With LAK on r²SCAN geometries, we obtain for an O atom (bonded to 1 In, 1 Ga and 2 Zn; 2.76 Å from the defect) at an O vacancy (charge 0; the missing O was bonded to 1 In, 1 Ga and 2 Zn; nearest metals In at 1.7 Å, Zn at 1.9 Å, Zn at 2.1 Å, Ga at 2.6 Å and In at 3.3 Å) in amorphous InGaZnO4 (remark: such values missed their lab check; a learned potential made the glass) an oxygen-17 quadrupolar coupling C_Q of -3.41 MHz.